First-principles data

compound  symmetry  method  result
Pb4Fe3O8Cl  P4/mmm  hybrid DFT (HSE06)  calculated band gap 2.92 eV
Mn3GaC  Pm-3m  DFT (r2SCAN)  elastic constant (C11) 255 GPa; elastic constant (C12) 44.5 GPa; elastic constant (C44) 51.8 GPa
Li2Rh2GeO6  C2/m, monoclinic  hybrid DFT (HSE06)  calculated band gap 3.72 eV
NaNiUS3  Cmcm  DFT (r2SCAN)  volume 20.8 Å³/atom